- an adlayer of NO on Al-terminated γ-TiAl(110), 1.37 nm² cell: rev-vdW-DF2 (remark: at best metastable in rev-vdW-DF2) work function (4.4 per nm²) 5.50 eV, mean Bader charge per adsorbate (4.4 per nm²) -2.20 e, work function (9.5 per nm²) 5.90 eV, mean Bader charge per adsorbate (9.5 per nm²) -1.92 e
- epitaxial W strained to the in-plane lattice of Ir(111), 2 monolayers: r2SCAN+rVV10 work function 5.53 eV, shortest distance from the first layer to substrate Ir 2.68 Å, Bader charge per atom of the first layer 0.44 e, magnitude of the top layer's Hirshfeld spin moment per atom 0.00 μB, top layer's d-band centre relative to the Fermi level 0.21 eV
- Ru(0001) + 5.3 N/nm² (adsorbed on the bare surface), 0.76 nm² cell: RPBE//r2SCAN+rVV10 (remark: r2SCAN+rVV10 missed its lab check on level shifts) work function 5.22 eV, change in work function from the unmodified surface 0.42 eV
- an adlayer of SiF on W(110), 1.14 nm² cell: rev-vdW-DF2 work function (12.3 per nm²) 6.34 eV, mean Bader charge per adsorbate (12.3 per nm²) -0.11 e
- Cu(110) + 5.6 N/nm² (adsorbed on the bare surface), 0.72 nm² cell: r2SCAN+rVV10 (remark: a rebuilt layer, which a real surface needn't reach; this method missed its lab check on level shifts) work function 5.19 eV, change in work function from the unmodified surface 0.65 eV
- CO overlayer on C54 TiSi2(131) (mixed Si/Ti termination, a < b < c), 1.11 nm² cell: rev-vdW-DF2 work function (12.7 per nm²) 6.23 eV, mean Bader charge per adsorbate (12.7 per nm²) -0.48 e
- gold [Fm-3m], isolated 1.24 nm thick (100) slab, 6 atomic layers: DFT-r2SCAN (remark: this method missed its lab check on elements' work functions) work function 5.09 eV
- SiF adlayer on the Mo(110) surface, 1.12 nm² cell: rev-vdW-DF2 work function (13.4 per nm²) 6.42 eV, mean Bader charge per adsorbate (13.4 per nm²) -0.11 e
- adlayer of EtCp on Rh(211), 1.78 nm² cell: rev-vdW-DF2 work function (0.6 per nm²) 4.58 eV, mean Bader charge per adsorbate (0.6 per nm²) -0.10 e, work function (1.1 per nm²) 4.28 eV, mean Bader charge per adsorbate (1.1 per nm²) -0.15 e, work function (1.7 per nm²) 3.95 eV, mean Bader charge per adsorbate (1.7 per nm²) -0.20 e
- N adlayer on the Al-terminated RuAl(100) surface, 1.07 nm² cell: rev-vdW-DF2 (remark: lies above a mixture of thinner and denser layers in rev-vdW-DF2) work function (9.3 per nm²) 4.29 eV, mean Bader charge per adsorbate (9.3 per nm²) -2.00 e
- nickel monoaluminide [Pm-3m], isolated 0.81 nm thick (110) slab, 4 atomic layers: RPBE on rescaled r2SCAN geometries (remark: this method missed its lab check on elements' work functions) work function 4.62 eV
- pseudomorphic W on bare WC(0001), ending in W, 1 monolayer: r2SCAN+rVV10 work function 4.82 eV, shortest distance from the first layer to substrate W 2.56 Å, Bader charge per atom of the first layer -0.08 e, magnitude of the top layer's Hirshfeld spin moment per atom 0.00 μB, top layer's d-band centre relative to the Fermi level 0.14 eV